First-principles data

Task: estimate the rev-vdW-DF2 result for the reaction 4 Zn(C2H5)2(g) + RuCl4(g) → Ru(s) + 4 Zn(C2H5)Cl(g) + 4 C2H4(g) + 2 H2(g) (remark: this method missed its lab check, putting depositions too far uphill).
Answer: electronic reaction energy ΔEr -2.46 eV, free energy change of the reaction at 200 °C, 1 bar of each gas -6.19 eV, free energy change of the reaction at 300 °C, 1 bar of each gas -6.85 eV and free energy change of the reaction at 400 °C, 1 bar of each gas -7.51 eV